Formula	Space group	Case	Method	Remark	Result	experiment
monoclinic SrCa6Ir	C2/c, monoclinic	-	r²SCAN	-	density 2.66 g/cm³; energy above competing phases 21 meV/atom; cohesive energy 2.84 eV/atom; states at Fermi level 0.68 per eV per atom	-
monoclinic Na12(CN2)5	C2/m, monoclinic	-	r2SCAN+rVV10	-	density 2.05 g/cm³; energy above competing phases 51 meV/atom; cohesive energy 4.22 eV/atom	-
alpha-Ga2O3	R-3c, rhombohedral	-	HISS	-	computed band gap by HISS 5.88 eV; computed excess of the least direct gap over the band gap by HISS 0.27 eV	band gap 5.1 eV (α, corundum)
rhombohedral TiCrC2	R-3m, rhombohedral	(10-14) surface plane	r²SCAN	on (10−14), next to C and Ti	barrier to splitting gaseous H2 in r2SCAN 0.5 eV; barrier to splitting adsorbed H2 in r2SCAN 0.65 eV; transition-state energy for splitting H2 in r2SCAN 0.50 eV; energy of H2's fragments side by side in r2SCAN 0.34 eV	-